First-principles data

orthorhombic Sr$_3$As$_4$ (space group Fdd2, No. 43) was studied in r2SCAN+rVV10, where its energy of formation equals -1.16 eV/atom.